Q: What does r²SCAN give for an O atom (neighbours Ga at 1.82 Å (which has 4 O), Zn at 1.90 Å (4 O), Zn at 1.92 Å (3 O); 2.51 Å from the defect) at an O vacancy holding two H (charge +1; as two H on metals; the missing O was bonded to 3 In and 1 Zn; nearest metals Zn at 1.7 Å, In at 2.3 Å, In at 2.3 Å, In at 2.5 Å and Zn at 3.0 Å) in InGaZnO4 (amorphous) (remark: a learned potential made the glass; the structure isn't a minimum in HSE06; this form is never the stable one in HSE06)?
A: The isotropic ¹⁷O hyperfine coupling is -28.9 MHz, the principal ¹⁷O hyperfine value (smallest in size) is -18.7 MHz, the principal ¹⁷O hyperfine value (middle in size) is -19.0 MHz and the principal ¹⁷O hyperfine value (largest in size) is -49.1 MHz.

Task: estimate the r²SCAN result for an O atom (neighbours Ga at 1.87 Å (which has 4 O), Ga at 1.96 Å (3 O), Zn at 2.05 Å (4 O), Zn at 2.08 Å (4 O); 2.88 Å from the defect) at an O vacancy (charge +1; the missing O was bonded to 1 Ga and 2 Zn; nearest metals Ga at 1.7 Å, Zn at 2.0 Å, Zn at 2.1 Å, Zn at 2.9 Å and Zn at 3.8 Å) in amorphous GaZnO_x (Ga/Zn = 1/1) (remark: not checked against measurements; a learned potential made the glass; this form is never the stable one in HSE06).
Answer: isotropic ¹⁷O hyperfine coupling -35.6 MHz, principal ¹⁷O hyperfine value (smallest in size) -27.5 MHz, principal ¹⁷O hyperfine value (middle in size) -27.6 MHz and principal ¹⁷O hyperfine value (largest in size) -51.8 MHz

Q: What does LAK on r2SCAN geometries give for an O atom (neighbours Ga at 1.89 Å (which has 4 O), Ga at 2.05 Å (5 O); H at 1.005 Å; 1.01 Å from the defect) at interstitial H (charge 0; as a hydroxyl; nearest metals Ga at 2.1 Å, Ga at 2.4 Å, Ga at 2.6 Å, Ga at 2.9 Å and Ga at 3.4 Å) in Ga2O3 (amorphous) (remark: not checked against measurements; a learned potential made the glass; this form is never the stable one in HSE06)?
A: The isotropic ¹⁷O hyperfine coupling is -97.0 MHz, the principal ¹⁷O hyperfine value (smallest in size) is -81.0 MHz, the principal ¹⁷O hyperfine value (middle in size) is -82.0 MHz and the principal ¹⁷O hyperfine value (largest in size) is -128 MHz.

Task: estimate the LAK on r2SCAN geometries result for an O atom (neighbours Zn at 1.95 Å (which has 3 O), Zn at 1.97 Å (4 O), Zn at 2.07 Å (4 O), Zn at 2.09 Å (4 O); 2.71 Å from the defect) at interstitial H (charge 0; as H on metal; nearest metals Zn at 1.7 Å, Zn at 1.9 Å, Ga at 2.9 Å, Zn at 3.6 Å and Ga at 3.7 Å) in amorphous GaZnO_x (Ga/Zn = 1/2) (remark: a learned potential made the glass; the structure isn't a minimum in HSE06; this form is never the stable one in HSE06).
Answer: isotropic ¹⁷O hyperfine coupling -34.0 MHz, principal ¹⁷O hyperfine value (smallest in size) -14.3 MHz, principal ¹⁷O hyperfine value (middle in size) -14.8 MHz and principal ¹⁷O hyperfine value (largest in size) -73.1 MHz

Task: estimate the HSE06 on r2SCAN geometries result for an O atom (neighbours Zn at 2.10 Å (which has 5 O), In at 2.10 Å (5 O), In at 2.20 Å (5 O), In at 2.27 Å (6 O); 2.49 Å from the defect) at interstitial H (charge 0; as H on metal; nearest metals Zn at 1.8 Å, In at 2.4 Å, Ga at 2.7 Å, In at 3.0 Å and Ga at 3.1 Å) in amorphous mixed oxide of indium, gallium and zinc in the atomic proportions 10:1:1 (remark: a learned potential made the glass; this form is never the stable one in HSE06).
Answer: isotropic ¹⁷O hyperfine coupling -14.8 MHz, principal ¹⁷O hyperfine value (smallest in size) -3.1 MHz, principal ¹⁷O hyperfine value (middle in size) -3.2 MHz and principal ¹⁷O hyperfine value (largest in size) -38.0 MHz